Simulation summary

| Formula | Space group | System | Functional | Result |
|---|---|---|---|---|
| NbMoSi | Pnma | (001) surface, 16.1 Å film | r2SCAN meta-GGA | work function 4.48 eV |
| CsPH | P1, triclinic | Rb dopant on a Cs site (Rb(Cs)) (10-fold site), 1 in 12 | SG4 | substitutional energy 0.15 eV |